DFT results

Calculations on a Ge vacancy near the interface of GeO2 on Ge(001) (8.4 Å into the Ge from interface 2, at a site bonded to 4 Ge) with HSE06 (remark: one site in one model; one charge is only metastable; not converged with the cell's size; this method missed its lab check) yield a (-3/-4) charge transition level above the VBM of amorphous GeO₂ of 4.11 eV and a CTL (-3/-4) depth below the a-GeO₂ CBM of 1.08 eV.